Formula, Space group, Case, Theory, Remark, Surface energy per unit area [J m⁻²]
ordered AgTe0.5S1.5, Cc, "(010) slab, 17.0 Å film", r²SCAN, -, 0.28
ordered Pt2Ge0.2Si0.8, C2/m, "(110) slab, 10.7 Å film", SevenNet-l3i5 (machine-learned potential), -, 1.56
Ba4SbBr5, C2/m, "(110) slab, 9.5 Å film", GGA-PBEsol, -, 0.26
AuO, C2/c, "(001) surface, 5.1 Å film", MACE-MPA-0 (machine-learned potential), -, 0.80
RbK2NbO4, I-42m, "(100) slab, 8.9 Å film", HSE, doubtful: it includes the strain energy of another functional's geometry, 0.48
Hf2FePtSb2, I-42d, "(110) slab, 8.8 Å film", GGA-PBEsol, -, 1.83
Nb7Mn6, R-3m, "(10-11) slab, 8.4 Å film", GGA-PBEsol, -, 3.00
RuSbAs, P21/c, "(010) surface, 6.4 Å film", HSE, doubtful: it includes the strain energy of another functional's geometry, 1.28
Li2PtH6, Fm-3m, "(111) slab, 3.8 Å film", GGA-PBEsol, -, 0.18
Sr2PdAg, Fm-3m, "(110) slab, 7.9 Å film", HISS, doubtful: it includes the strain energy of another functional's geometry, 0.50
CsAuClF2, C2/m, "(010) surface, 9.8 Å film", r²SCAN, -, 0.16
Pd6Zn2B, Fm-3m, "(111) slab, 13.7 Å film", r2SCAN+D3(BJ)-ATM, -, 1.60
SrMoF6, Fm-3m, "(110) slab, 9.2 Å film", r²SCAN, -, 0.35
VMoN2, P-6m2, "(11-20) slab, 7.0 Å film", r²SCAN, -, 2.79
TiV2, P63/mmc, "(10-10) slab, 8.7 Å film", MEAM (force field), -, 2.79
BiSb3Te6, P21/m, "(010) slab, 6.4 Å film", r²SCAN, doubtful: it includes the strain energy of another functional's geometry, 0.33
YNiGa, Pnma, "(010) slab, 6.4 Å film", HSE12, doubtful: it includes the strain energy of another functional's geometry, 1.50
Sr2V2O7, C2/m, "(110) slab, 17.6 Å film", GGA-PBEsol, -, 0.53
SrLaZn2Si2, P-3m1, "(11-20) slab, 10.5 Å film", PET-OMat-S (machine-learned potential), -, 1.04
Pt4ZnAl3, I4/mmm, "(100) slab, 6.0 Å film", HSE, doubtful: it includes the strain energy of another functional's geometry, 1.62
Zr4IrGa, I422, "(100) surface, 9.9 Å film", HSE, doubtful: it includes the strain energy of another functional's geometry, 2.03
ScCo6Ge6, P6/mmm, "(10-11) slab, 7.5 Å film", r²SCAN, -, 1.69
SrAu2AgZn2, P-3m1, "(11-20) surface, 4.5 Å film", GGA-PBEsol, -, 0.93
La5Ag4, C2/m, "(010) slab, 6.0 Å film", r2SCAN+D3(BJ)+SOC, doubtful: it includes the strain energy of another functional's geometry, 0.99